First-principles data

HSEsol run on intermetallic RhNi3 (111) surface (Pm-3m, no. 221), 4.1 Å film finished: work function = 4.77 eV
GGA-PBEsol run on intermetallic Co3Ni (100) surface (Pmmn, no. 59), 6.0 Å film finished: magnetization M = 1.45 μ_B/atom